Mo(C6H6)2 adsorbed on a full inhibitor layer of butanethiol (bound by BuSH → C4H9* + S* + ½ H2; 2.7 per nm²), less one molecule per cell, on bare W(110) (1.48 nm² cell) was studied in r²SCAN+rVV10 (remark: the inhibitors move aside, over an unknown barrier), where its closest approach of the molecule's Mo to any inhibitor S atom equals 2.47 angstrom, its shortest distance from the molecule's Mo to the surface's W equals 2.47 angstrom, its z(Mo, precursor) − z(top heavy atom, undisturbed layer) equals -2.5 angstrom and its total Bader charge of the adsorbed molecule equals -0.63 e.

MoCl5 adsorbed on a full inhibitor layer of butanethiol (bound by BuSH + OH* → C4H9S* + H2O; 4.1 per nm²), less one molecule per cell, on amorphous MoO3 with an OH density of 4.1 nm⁻², as a model of native Mo oxide (supercell area of 1.46 nm²) was studied in r²SCAN+rVV10 (remark: one patch of a glass that a learned potential made), where its closest approach of the molecule's Mo to any inhibitor S atom equals 2.89 angstrom, its z(Mo, precursor) − z(top heavy atom, undisturbed layer) equals -2.1 angstrom and its total Bader charge of the adsorbed molecule equals -0.14 e.